| Crystal | System | Functional | Remark | Carbon-hydrogen bond length, charge state 0 [angstrom] | Harmonic C-H stretch frequency at charge 0 [cm-1] | Anharmonically corrected C-H stretching frequency, q = 0 [cm-1] | Harmonic C-D stretching-mode wavenumber in the 0 charge state [cm-1] | ν<sub>anh</sub>(C-D), charge 0 [cm-1] |
|---|---|---|---|---|---|---|---|---|
| Si_3≡Si• + CH<sub>3</sub> near the HfO<sub>2</sub>/Si(001) interface | 0.6 Å below the upper HfO<sub>2</sub>/Si(001) interface (interface 1), in the Si | DFT-r2SCAN | one site in one model; its depth differs with its charge; this method missed its lab check | 1.092 | 3056 | 2930 | 2243 | 2175 |